formula; case; functional; remark; result
the fourth transition state in the aqueous cleavage of the Ti-O bond of Ti(OSiH3)2(OH)-OSiH3 (a cluster model of a silicate of Ti) by H2O2 (keeping its O-O bond); "3 further explicit waters, etchant at 1 mol/L, a path on which the metal first binds the new group; at this point: H transfer"; ωB97M-V/SMD//B3LYP-D4; -; "Ti-O Wiberg bond order (bond to the leaving group) 0.82; intrinsic atomic orbital (IAO) charge on the Ti center 1.44 e; net atomic charge of the leaving O from IAO population analysis -0.91 e"
hydroxylated wz-ZnO ((10-10)) with surface densities of 3.0 terminal OH, 3.0 bridging OH and 3.0 H2O per nm²; "reaction O-H* + Si2Cl6 → O-Si(SiCl3)Cl2* + HCl (first ligand exchange; SiCl3 = trichlorosilyl), surface cell area 1.34 nm²"; r²SCAN+rVV10; "not checked against measurements; that state lies past the path's highest saddle"; adsorption energy prior to reaction, negative for binding -1.12 eV
the reaction CH3CH2I* → CH3CHI* + H* on Ir(111) precovered with 3.1 acac per nm²; 1.61 nm² cell, acac: acetylacetonate; rev-vdW-DF2; "not checked against measurements; the layer rearranges into a higher form than its reference, and a lower one may exist; the layer rearranges into a lower form than its reference; the layer has a lower arrangement that the search missed; the search may have missed a lower arrangement of the layer"; energy of reaction with all species adsorbed separately 0.72 eV
formation of Ni(s), SiCl2(g) and 2 H2(g) from NiCl2(g) and SiH4(g); -; ωB97M-V with measured sublimation enthalpies; this method missed its lab check; heat of reaction at 298 K (ΔH) -1.39 eV